Ca3SnTe4 (R-3m) by DFT-r2SCAN -> bulk modulus 41 GPa